| formula | space group | case | functional | remark | result |
|---|---|---|---|---|---|
| Ir(111) slab with a p(2×2) array of O adatoms in threefold fcc positions (¼ monolayer) | - | surface Ir atom (bonded to O and 9 Ir, and to Si of the adsorbate; 1.2 Å below the adsorbate-free surface's top heavy atom) beside intact adsorbed SiBr4, adsorbate coverage of 0.98 per nm² | r²SCAN on r²SCAN+rVV10 geometries | at best metastable, as a reacted form is lower | net Bader charge of the iridium atom in the ground state -0.12 e; Bader charge of Ir with the core hole (hole charge included) -0.26 e |
| Cu impurity at the bcc W Σ9 (114)[1-10] symmetric tilt GB | - | solute coverage 1.17 atoms/nm² | r2SCAN | this method missed its lab check | energy change on moving the solute from its most stable bulk W site to the most stable segregation site (negative if bound) -1.26 eV |
| bare NiO(100) | - | etch step SOCl2(g) → Cl (on 1 Ni) + SOCl (on 2 Ni and 1 O), with the surface's Ni-O parted (SOCl2 breaking its S-Cl bond), 1.38 nm² cell | HSE06-D3(BJ)//r²SCAN+rVV10 | not checked against measurements; no Hubbard U | reaction energy ΔEr from the isolated reactants to the product -1.47 eV |
| N on O's site in amorphous Ga-Zn oxide (Ga:Zn = 1:1) | - | at an O site originally bonded to Ga at 1.85 Å, Ga at 1.89 Å, Zn at 1.97 Å | HSE06 | a learned potential made the glass; not checked against measurements, and a related check on crystals missed; one site in one model; includes a lasting rearrangement of the glass | O vacancy filling energy relative to ½N2 (q = 0 empty, q = -1 filled, EF at the CBM, negative if exothermic) -0.94 eV; O vacancy filling energy relative to ½N2 (q = +2 empty, q = -1 filled, EF at the CBM, negative if exothermic) -1.33 eV |
| the reaction Si3H8* → SiH3SiHSiH3* + H* on Co/Si-terminated CoSi(100) precovered with 1.9 (Cp) per nm² | - | 1.56 nm² cell | optB88-vdW//rev-vdW-DF2 | the same calculation in rev-vdW-DF2 missed its lab check on clean surfaces' barriers; an adsorbate has partly split; an adsorbed state may be short-lived; it may split as it lands | Ea from the adsorbed reactant 0.31 eV |
| AlN | - | S_N–O_N center, charge 0, C1 symmetry, local vibrational mode: the only one, in a phonon gap | PBEsol at r²SCAN's lattice | its lab check passed, but had no case like this | vibrational frequency in the harmonic approximation 594 1/cm |
| wurtzite ZnO with Na on 8.33% of the cation sites and Al on 8.33% of the cation sites | - | stress-free, one quasi-random Zn40Na4Al4O48 cell, uniform polarization reversal through the layered hexagonal structure | r²SCAN+rVV10 | this method missed its lab check; real films switch at far lower fields | Ec,int from the path's maximum slope, forward direction 14.9 MV/cm; intrinsic coercive field for backward switching, from the steepest slope of the energy path 15.2 MV/cm |
| gas-phase oxidative addition Ru(acac)2(CO) + N2H4 → Ru(acac)2(NH2)2(CO) | - | acac: acetylacetonate | ωB97M-V//ωB97X-D3(BJ) | this method missed its lab check on activation energies; spin-contaminated | TS enthalpy at 298 K relative to separated reactants (singlet pathway, step 2 of 2) 121.1 kJ mol⁻¹ |
| Re at an Ta site in a-Ta40W35Si25 | - | site-averaged | r2SCAN | a learned potential made the glass | Bader partial charge of rhenium -0.71 e; volume enclosed by the zero-flux surfaces around Re 18.4 Å^3; local moment on the Re atom 0 μ_B; distance from Re to its nearest neighbor 2.46 Å |
| zircon (O4SiZr) | - | Vac_O–F_O center, in the lowest-lying minimum on its diffusion path | r2SCAN | a rival form or path lies close; not checked against measurements | ΔV_rel (q = +1, EF = EV) -2.7 Å^3; relaxation volume (charge state +1, electron reservoir at the CBM) 1.8 Å^3 |
| rhombohedral LaAlO3 | R-3c | Hf on Al's site next to Mg on Al's site, charge 0, atom: O with 1 Mg at 1.95 Å, 1 Hf at 1.98 Å and 4 La at 2.40 to 3.11 Å, 1.9 Å from the defect | HSE06 ΔSCF on r²SCAN geometries | such values missed their lab check | O 1s core-level shift relative to the perfect crystal -0.07 eV |
| Sn-doped antipolar orthorhombic Pbca HfO2 with 6.25% of the cation sites occupied by Sn | - | in-plane cell vectors of the polar phase's (111) plane scaled by 0% biaxial strain, own orientation of lowest energy, one special quasi-random Hf30Sn2O64 cell | r2SCAN | not checked against measurements | min(apc, bpc, cpc) 5.014 Å; intermediate pseudocubic lattice parameter 5.064 Å; longest pseudocubic lattice constant 5.237 Å |